compound & system & theory & remark & result \\
\hline
oxygen vacancy, low-density amorphous InGaZnO$_4$, 5.53 g/cc & 168-atom supercell, sample 1, E$_F$ at the CBM, referenced to ½O$_2$ & HISS & a learned potential made the glass; not checked against measurements & formation energy of the energetically most favourable site, charge +2 3.32 eV; formation energy of the energetically most favourable site, charge 0 2.91 eV \\
V_O in a-In-Ga-Zn-O (In:Ga:Zn = 2:1:1) & 171-atom supercell, sample 2, E$_F$ at the CBM, referenced to ½O$_2$ & HSE06 (relaxed in HSE06) & a learned potential made the glass; not checked against measurements; corrected for the glass's own relaxation & formation energy of the energetically most favourable site, charge +2 2.04 eV \\
an O vacancy in amorphous In-Ga oxide (In:Ga = 1:2) & mean over samples, Fermi level at the conduction band minimum, against ½O2 & DD-PBE0 & a learned potential made the glass; not checked against measurements & formation energy of the energetically most favourable site, charge +2 3.20 eV; formation energy of the energetically most favourable site, charge 0 2.63 eV \\
an O vacancy in amorphous In-Ga oxide (In:Ga = 1:5) & 180-atom sample no. 7, Fermi level at the conduction band minimum, against ½O2 & DD-PBE0 & a learned potential made the glass; not checked against measurements & formation energy of the energetically most favourable site, charge +2 3.94 eV; formation energy of the energetically most favourable site, charge 0 2.99 eV \\
V_O in a-In-Zn-O (In:Zn = 5:1) & 174-atom supercell, sample 5, E$_F$ at the CBM, referenced to ½O$_2$ & HSE06 (relaxed in HSE06) & a learned potential made the glass; not checked against measurements & formation energy of the energetically most favourable site, charge 0 2.18 eV \\